When a surface O atom (bonded to H and 2 Hf, and to Hf of the adsorbate; 0.1 Å above the adsorbate-free surface's top heavy atom) beside the adsorbed product of the step O-H* + Hf(NMe2)4 → O-Hf(NMe2)3* + HNMe2 on hydroxylated monoclinic HfO2(001), with 7.6 bridging OH per nm² (coverage 0.95 per nm²) is calculated with r2SCAN on r2SCAN+rVV10 geometries (remark: the product may have lower forms), the ground-state partial charge on O from Bader analysis is -1.35 e and the QTAIM charge of O in the presence of the core hole, including the hole's charge is -0.87 e.